Computed values

F3Si-OCHF2 (HCOF elimination); CCSD(T) at the basis limit; activation energy: 1.219 eV; E(products) − E(reactants): -0.326 eV
H3Si-OCF (CO elimination); B3LYP-D4 (Psi4); activation energy: 0.531 eV; E(products) − E(reactants): -2.200 eV
(H3SiO)3Si-CF3 (CF2 elimination); MP2 (PySCF); activation energy: 1.500 eV; E(products) − E(reactants): 0.715 eV
CF2 leaving HF2Si-CF3; OrbMol (a learned potential, on PBE0 structures); activation energy: 1.131 eV; E(products) − E(reactants): 0.398 eV
CF2 leaving (H3C)3Si-CF3; MP2 (Psi4, basis: jun-cc-pV(Q+d)Z); activation energy: 1.707 eV; E(products) − E(reactants): 0.830 eV
(H3SiO)3Si-OCH2F (CH2O elimination); MP2 (PySCF); activation energy: 1.571 eV; E(products) − E(reactants): 0.028 eV